| Compound | Space group | System | Theory | Remark | Result |
|---|---|---|---|---|---|
| Li₃Zr₃PdPt₂Ga₃ | Imm2 | - | optB88-vdW | doubtful: it includes the strain energy of another functional's geometry | energy of mixing from LiZrPtGa and LiZrPdGa in the F-43m structure 0.182 meV/atom |
| TiAg₅ | P4/mmm | on the lattice of HfAg5 | WC | - | net moment 0.17 μB per atom |